Simulation summary

When Sn on Si's site next to interstitial N in diamond cubic Si (Fd-3m) (charge +1) is calculated with DFT-r2SCAN (remark: such values missed their lab check; one k-point can split like atoms by about 0.3 eV; the frozen core may make Si's shifts 10 to 20% too large), the Si 2p initial-state CLS (binding-energy scale, perfect-crystal reference) of one atom at a distance of 1.3 Å from the defect centre is 1.14 eV, the Si 2p initial-state CLS (binding-energy scale, perfect-crystal reference) of one atom at a distance of 1.7 Å from the defect centre is 1.23 eV, the mean initial-state Si 2p binding energy shift of 2 atoms at 3.1 Å from the defect centre, relative to the pristine crystal is 0.26 eV, the mean initial-state Si 2p binding energy shift of 2 atoms at 3.3 Å from the defect centre, relative to the pristine crystal is 0.29 eV, the mean initial-state Si 2p binding energy shift of 2 atoms at 3.6 Å from the defect centre, relative to the pristine crystal is 0.20 eV and the Si 2p initial-state CLS (binding-energy scale, perfect-crystal reference) of one atom at a distance of 3.7 Å from the defect centre is 0.79 eV.

We ran DFT-r2SCAN on the Vac_C–Hᵢ complex in 4H-SiC (4H phase, q = +1, C lattice site with 4 C–Si distances of 1.89 Å) (remark: such values missed their lab check; the frozen core may make Si's shifts 10 to 20% too large) and found that its silicon 2p initial-state core-level shift (CLS) in binding energy with respect to the pristine crystal, for the one atom with the lower value among 2 inequivalent types 1.8 Å from the center of the defect is 0.76 eV, its initial-state ΔE_B(Si 2p) w.r.t. perfect crystal (one atom at r = 1.8 Å from defect center, higher-valued of 2 site types at this r) is 1.17 eV, its mean initial-state Si 2p binding energy shift of 2 atoms at 2.2 Å from the defect centre, relative to the pristine crystal is 0.52 eV and its mean initial-state Si 2p binding energy shift of 2 atoms at 3.2 Å from the defect centre, relative to the pristine crystal is 0.41 eV.

When the N_O–Hᵢ complex in Si₂N₂O (Cmc2₁, orthorhombic) (net charge 0 e) is calculated with DFT-r2SCAN (remark: such values missed their lab check; the frozen core may make Si's shifts 10 to 20% too large), the mean initial-state Si 2p binding energy shift of 2 atoms at 1.9 Å from the defect centre, relative to the pristine crystal is -0.28 eV, the mean initial-state Si 2p binding energy shift of 2 atoms at 3.5 Å from the defect centre, relative to the pristine crystal is -0.01 eV and the mean initial-state Si 2p binding energy shift of 2 atoms at 3.8 Å from the defect centre, relative to the pristine crystal is 0.06 eV.

When the P_Si–Oᵢ complex in α-quartz SiO₂ (net charge +1 e) is calculated with DFT-r2SCAN (remark: such values missed their lab check; the frozen core may make Si's shifts 10 to 20% too large), the Si 2p initial-state CLS (binding-energy scale, perfect-crystal reference) of one atom at a distance of 3.0 Å from the defect centre is 0.90 eV, the Si 2p initial-state CLS (binding-energy scale, perfect-crystal reference) of one atom at a distance of 3.1 Å from the defect centre is 1.33 eV, the Si 2p initial-state CLS (binding-energy scale, perfect-crystal reference) of one atom at a distance of 3.2 Å from the defect centre is 1.40 eV and the Si 2p initial-state CLS (binding-energy scale, perfect-crystal reference) of one atom at a distance of 3.4 Å from the defect centre is 1.38 eV.

We ran DFT-r2SCAN on a N_Si center in beta-Si₃N₄ (P6₃/m, hexagonal) (net charge +1 e) (remark: such values missed their lab check; the frozen core may make Si's shifts 10 to 20% too large) and found that its mean initial-state Si 2p binding energy shift of 4 atoms at 2.9 Å from the defect centre, relative to the pristine crystal is 0.73 eV and its mean initial-state Si 2p binding energy shift of 4 atoms at 3.0 Å from the defect centre, relative to the pristine crystal is 0.76 eV.

We ran DFT-r2SCAN on interstitial Zn in zinc-blende SiGe (F-43m) (an ordered alloy, charge +2) (remark: such values missed their lab check; one k-point can split like atoms by about 0.3 eV; the frozen core may make Si's shifts 10 to 20% too large) and found that its mean initial-state Si 2p binding energy shift of 4 atoms at 2.5 Å from the defect centre, relative to the pristine crystal is 0.84 eV and its mean initial-state Si 2p binding energy shift of 5 atoms at 4.6 Å from the defect centre, relative to the pristine crystal is 0.48 eV.

When a vacancy of O in HfSiO4 (I41/amd) (charge +2) is calculated with DFT-r2SCAN (remark: such values missed their lab check; the frozen core may make Si's shifts 10 to 20% too large), the Si 2p initial-state CLS (binding-energy scale, perfect-crystal reference) of one atom at a distance of 2.5 Å from the defect centre is 0.99 eV, the Si 2p initial-state CLS (binding-energy scale, perfect-crystal reference) of one atom at a distance of 3.3 Å from the defect centre is 0.66 eV and the Si 2p initial-state CLS (binding-energy scale, perfect-crystal reference) of one atom at a distance of 5.2 Å from the defect centre is 0.79 eV.